DFT results

When rock-salt SrS (at 4.5 GPa) is calculated with TASK, the direction-averaged hole mass m_h (harmonic mean) is 0.609 m_e.
We ran DFT-PBE on RuB2 (Pmmn) (-2.4% uniaxial strain along [100]) and found that its electronic DOS in a window of about ±0.2 eV centered on the Fermi energy is 0.206 states/eV per atom, its energy difference ΔE with respect to the unstrained lattice is 6.725 meV per atom and its axial stress under uniaxial loading (tensile positive) is -10.46 GPa.
We ran DFT-r2SCAN on B2 CdAg and found that its electronic DOS in a window of about ±0.2 eV centered on the Fermi energy is 0.241 states/eV per atom, its average band velocity magnitude at E_F is 16.12 10⁵ m/s, its VRH shear modulus G is 18.65 GPa, its VRH-averaged elastic modulus E is 52.30 GPa, its second-order elastic constant C11 is 91.49 GPa and its second-order elastic constant C12 is 87.48 GPa.
We ran revPBE+D3 on a free-standing 2D crystal of BN and found that its direction-averaged hole mass m_h (harmonic mean) is 0.644 m_e.